First-principles data

Q: What does r²SCAN ΔSCF on r²SCAN+rVV10 geometries give for a surface In atom (bonded to 4 O; 1.1 Å below the surface's top heavy atom) of InGaZnO4 (amorphous, bare surface) (remark: its lab check passed, but had no case like this; one small patch, and a learned potential made the glass; its calibration, in a metal, may not carry over)?
A: The In 3d5/2 BE (vs. E_vac, one-point calibration to experiment) is 450.23 eV.

Q: What does r²SCAN ΔSCF on r²SCAN+rVV10 geometries give for a surface In atom (bonded to 5 O, and to O of the adsorbate; 1.2 Å below the adsorbate-free surface's top heavy atom; one of 2 alike) beside reacted acetic acid (split into C2H3O2 (on In) and H (on O)) on In2O3(111) (bixbyite, clean surface) (coverage = 0.56/nm2) (remark: its calibration, in a metal, may not carry over; other products may be lower)?
A: The In 3d5/2 core ionization energy (relative to the vacuum level of the surface with no adsorbate, calibrated using one experimental peak) is 449.55 eV.